Calculated properties

Q: What does RPBE + defect scattering theory give for Nb at the Al position (NbAl) in RuAl (ruthenium aluminide) (Pm-3m) (remark: not checked against measurements)?
A: The residual resistivity per atomic percent in the dilute limit is 4.25 μΩ cm per at.%.

Task: estimate the PBEsol + defect scattering theory result for Rh at the Al position (RhAl) in NiAl (nickel monoaluminide) (Pm-3m) (remark: not checked against measurements).
Answer: residual resistivity per atomic percent in the dilute limit 8.25 μΩ cm per at.%

Q: What does RPBE + defect scattering theory give for Fe at the Si position (FeSi) in CoSi2 (cobalt disilicide) (Fm-3m) (remark: not checked against measurements)?
A: The residual resistivity per atomic percent in the dilute limit is 19.2 μΩ cm per at.%.